Simulation summary

formula & symmetry & case & theory & remark & result \\
\hline
cubic Laves phase CaNi$_2$ & - & - & PBEsol+DMFT & - & maximum long-time d-shell magnetic moment in the paramagnetic phase 0.112 μ_B; maximum short-time (τ = 0) d-shell moment 0.943 μ_B; quasiparticle mass renormalization 1.532 \\
monoclinic Ni$_2$BiSbAs$_2$ & P2$_1$ & constrained to the Pt$_2$BiSbAs$_2$ lattice & PBEsol+DMFT & - & maximum long-time d-shell magnetic moment in the paramagnetic phase 0.046 μ_B; maximum short-time (τ = 0) d-shell moment 1.029 μ_B; quasiparticle mass renormalization 1.140 \\
monoclinic ZrTiVSe$_6$ & Cm & - & PBEsol+DMFT & doubtful: differences from other cells or methods may come from unequal k-meshes, smearings or other settings & maximum long-time d-shell magnetic moment in the paramagnetic phase 1.323 μ_B; maximum short-time (τ = 0) d-shell moment 2.144 μ_B; quasiparticle mass renormalization 1.994 \\
rhombohedral Ta$_2$W$_3$Ti$_2$ & R$\bar{3}$m & - & PBEsol+DMFT & - & maximum long-time d-shell magnetic moment in the paramagnetic phase 0.179 μ_B; maximum short-time (τ = 0) d-shell moment 1.610 μ_B; quasiparticle mass renormalization 1.060 \\
orthorhombic Sr$_2$Rh$_2$Ru & Immm & - & PBEsol+DMFT & - & maximum long-time d-shell magnetic moment in the paramagnetic phase 0.737 μ_B; maximum short-time (τ = 0) d-shell moment 1.643 μ_B; quasiparticle mass renormalization 1.606 \\
tetragonal KNi$_2$S$_2$ & I4/mmm & - & PBEsol+DMFT & - & maximum long-time d-shell magnetic moment in the paramagnetic phase 0.251 μ_B; maximum short-time (τ = 0) d-shell moment 1.066 μ_B; quasiparticle mass renormalization 1.632 \\
bcc Fe & Im$\bar{3}$m & under uniaxial strain of -0.8% in the [111] direction & PBEsol+DMFT & - & maximum long-time d-shell magnetic moment in the paramagnetic phase 1.629 μ_B; maximum short-time (τ = 0) d-shell moment 2.269 μ_B \\
cubic MoAg & Pm$\bar{3}$m & - & PBEsol+DMFT & - & maximum long-time d-shell magnetic moment in the paramagnetic phase 0.520 μ_B; maximum short-time (τ = 0) d-shell moment 1.979 μ_B; quasiparticle mass renormalization 1.334 \\